{"formula": "Tl2ThSnS4", "sg": "P2/m", "xc": "r²SCAN", "computed band gap [eV]": 1.1}
{"formula": "monoclinic PdPtAuCu2", "sg": "Cm", "case": "P = 2.5 GPa", "xc": "HSE", "computed band gap [eV]": 0.0}
{"formula": "rhombohedral Sb2S2Te", "sg": "R3m", "xc": "LC-ωPBE", "computed band gap [eV]": 4.6}
{"formula": "orthorhombic ZrAu2In", "sg": "Pmmm", "xc": "HSE", "computed band gap [eV]": 0.0}